Within MACE-MPA-0 (machine-learned potential), MoPdSi (F-43m) is found to have a volume per atom of 16.4 Å³ per atom.
LiFeSO4 (Cmcm) was studied in r2SCAN, where its max. atomic spin moment ms equals 2.990 Bohr magnetons.
vacancy-ordered double perovskite Cs2SnCl6 (Fm-3m) was studied in LDA, where its Voigt–Reuss–Hill shear modulus equals 9.90 GPa, its VRH-averaged elastic modulus E equals 25.38 GPa, its stiffness matrix element C11 equals 28.72 GPa, its stiffness matrix element C12 equals 14.67 GPa and its stiffness matrix element C44 equals 12.46 GPa.
Within r2SCAN, CaMg2Bi2 (P-3m1) (uniaxial strain ∥ [1-100]: -0.5%) (remark: without LO-TO splitting) is found to have a highest phonon wavenumber at q = 0 (without LO–TO splitting) of 240 cm^-1.
Within LDA, Ir3Ga (Pm-3m) is found to have a D(E) averaged from about 0.2 eV below to about 0.2 eV above EF of 1.151 states/eV per atom and a mean Fermi speed of 2.966 10⁵ m/s.
AuAlAsCl (R3m) was studied in GW (G0W0@PBE), where its theoretical minimum direct band gap equals 1.830 eV.
ordered In0.5Al0.5Sb (P-4m2) ((001) biaxial strain, ε∥ = -2.25%, ε⊥ = 0) was studied in HSE06, where its theoretical VBM–CBM gap equals 1.38 eV.
Ag2Mg2CO (R3m) (under biaxial strain of -0.8% in the (0001) plane) was studied in PBEsol, where its theoretical VBM–CBM gap equals 0.00 eV.